Compound	Symmetry	Case	Theory	Remark	Result
HF attack on the Hf-O bond of the cluster Hf(OH)3-OY(OH)2(H2O) representing doped or mixed HfO2, aqueous phase	-	3 additional explicit water molecules, 1 M etchant, pathway in which the metal first binds the incoming group	r²SCAN-D4/SMD//B3LYP-D4	this method missed its lab check; includes the metal's uptake of water; the metal may hold too few waters; forms with a further bridge, which can be much lower, were left out	complexation free energy at 25 °C (reactant complex minus separated reactants) -116.2 kJ/mol; free-energy change from the separated reactants to the second transition state (Hf–O bond scission accompanied by hydrogen transfer) at 25 °C -99.5 kJ/mol; G_rel of the product complex (25 °C, reference: infinitely separated reactants) -126.4 kJ/mol
beta-Ga2O3	C2/m	Ca on Ga's site next to Cl on O's site, charge +2, spin 1, on the Ga site with 4 O at a mean 1.84 Å and the O site with 3 Ga at a mean 1.91 Å, about C1 symmetry, nucleus: O with 2 Ga at 1.89 to 2.00 Å and 1 Ca at 2.18 Å, with the most spin	HSE06 hybrid DFT	-	¹⁷O A-tensor eigenvalue of smallest magnitude 35.4 MHz; intermediate-magnitude principal value of the ¹⁷O hyperfine tensor 36.6 MHz; ¹⁷O A-tensor eigenvalue of largest magnitude -152 MHz; core-polarization contribution to the ¹⁷O isotropic hyperfine coupling constant 53.2 MHz
3-atom Ir cluster on the clean TiSi2 (C54) (001) surface	-	lowest-energy motif found, surface reactions not excluded	DFT (PBEsol)	the same calculation in r2SCAN+rVV10 missed its lab check; may include a change of the surface itself; it reacts with the surface, and a lower structure may well be missing; the thin slab distorts; the surface is metastable, as it has a lower form	energy gain per atom on clustering of isolated adatoms (positive if clustering is favorable) -0.26 eV; energy per metal atom referenced to the bulk phase of the metal -1.25 eV
Ge(100)-(2×1), with one OH and one H on each dimer, and every OH on the same side of the row	-	surface O atom (bonded to Ge, and to Si of the adsorbate; level with the adsorbate-free surface's top heavy atom) beside the adsorbed product of the step O-H* + SiH2(NEt2)2 → O-SiH2(NEt2)* + HNEt2, coverage 0.78 per nm²	PBEsol ΔSCF on r²SCAN+rVV10 geometries	its lab check passed, but had no case like this; the product may have lower forms	O 1s BE (vs. E_vac of the adsorbate-free surface, one-point calibration to experiment) 535.72 eV
N in a subsurface interstice of ferromagnetic Co(0001)	-	weakest-bound N at 10.5 atoms/nm² (5/cell), most stable subsurface site at depth ≤ 2.15 Å, others still adsorbed	r²SCAN+rVV10 on rescaled rev-vdW-DF2 geometries	the same calculation in rev-vdW-DF2 missed its lab check on pure metals; metastable, as a structure with another adatom moved lies lower	energy relative to adsorbed N -0.25 eV
an O vacancy with added N near the interface of amorphous HfO2 on amorphous InGa3Zn2O8	-	0.2 Å into the amorphous HfO2 from interface 1	r2SCAN meta-GGA	one site in one model; includes a wider rearrangement of the stack; a lower structure may be missing; not checked against measurements	N binding energy with E_F at the valence band edge of a-InGa3Zn2O8 (free-atom reference, positive = bound) 7.30 eV
aluminum- and yttrium-doped HfO2 in the nonpolar Pbcn o-phase (3.12% and 3.12% of cation sites, respectively) with a compensating oxygen deficiency of 1.56% of the O sites	-	0 GPa, Hf30AlYO63 quasirandom supercell, single configuration	DFT (PBEsol)	not checked against measurements	shortest pseudocubic lattice parameter 4.943 Å; intermediate pseudocubic lattice parameter 5.179 Å; long-axis lattice parameter of the pseudocubic cell 5.643 Å
beta-Si3N4	P6_3/m	Se_N, charge -2, spin 1/2, on the N site with 3 Si at a mean 1.74 Å, about C1 symmetry, nucleus: N with 3 Si at 1.71 to 1.79 Å, 1.79 Å from the atom with the most spin	DD-PBE0 on HSE06 geometries	this charge is never the stable one	¹⁴N isotropic hyperfine coupling constant 42.0 MHz; ¹⁴N anisotropic hyperfine constant b (A∥ = a + 2b) 2.98 MHz; ¹⁴N nuclear quadrupole coupling constant -2.38 MHz; Voronoi spin population of the atom 0.073 electrons